With DD-PBE0 on HSE06 geometries, we obtain for a substitutional Fe impurity at the Al site (Fe<sub>Al</sub>) in wurtzite aluminum nitride (charge +1, spin 2, about C3v symmetry, nucleus: N with 3 Al at 1.90 to 1.94 Å and 1 Fe at 1.91 Å, 1.91 Å from the atom with the most spin, mean of 3 alike) an isotropic part of the nitrogen-14 hyperfine tensor of 4.48 MHz, a nitrogen-14 anisotropic hyperfine parameter (A∥ − a)/2 of 1.29 MHz, a quadrupolar coupling constant C<sub>Q</sub> for nitrogen-14 of 0.98 MHz and a Voronoi spin population of the atom of 0.143 electrons.